First-principles data

rev-vdW-DF2 predicts that atomic I adsorbed on Si-terminated PtSi(011) (axes b < a < c) precovered with 15.8 Si per nm² (1.58 nm² cell) (remark: the surface itself rearranges; the layer rearranges into a lower form than its reference; the search may have missed a lower arrangement of the layer) has a nearest-neighbour I_ads–Si_surf distance of 2.48 Å.